{"formula": "free-standing TiO2 in the rutile structure (P42/mnm, (110) slab, thickness = 6 cation layers)", "case": "Sc-doped on Ti sites in a 2×1 cell, 2 Sc and 1 O vacancy per 38 Å² cell, bare, dopants in the middle layers", "xc": "r2SCAN on r2SCAN+rVV10 geometries", "remark": "not checked against measurements", "solution energy (taking up bixbyite Sc2O3 and giving off rutile TiO2) [eV per Sc]": 1.096, "magnitude of the change in the vacuum-level step ΔE_vac due to doping [eV]": 0.11}